CdLaPt4 (F-43m), compare: mixture by DFT-PBEsol → V0 (PBEsol) 18.37 Å3/atom, PBEsol formation enthalpy ΔHf at 0 K -0.804 eV per atom
Fe3Mn4Ta (P-3m1) by DFT-r2SCAN → cell volume per atom 13.5 Å3/atom